Computed values

crystal; symmetry; case; theory; result; lab value
MnP-type PtSi; -; -; PW91; computed bandgap 0.00 eV; band gap 0 eV (B31, a metal, no gap)
Zn3STe2; P3m1; Sb_S (site 2 of 2), 16.7% Sb-doped; DFT (PBEsol); "unit-cell parameter a 4.124 Å; c lattice constant 20.56 Å; average distance from the impurity site to the 4 nearest atoms 2.572 Å; change in average atomic volume 1.526 %"; -